When a Zn atom (bonded to 4 O; 2.87 Å from the defect) at an O vacancy holding one H (charge +1; as H on metal; the missing O was bonded to 2 In and 1 Zn; nearest metals In at 2.1 Å, Zn at 2.5 Å, In at 2.6 Å, Zn at 2.9 Å and Zn at 3.7 Å) in low-density amorphous InGaZnO4 (4.75 g/cm³) is calculated with HSE06 on r²SCAN geometries (remark: such values missed their lab check; a learned potential made the glass), the ⁶⁷Zn quadrupole coupling C_Q (eQV_zz/h) is 38.4 MHz.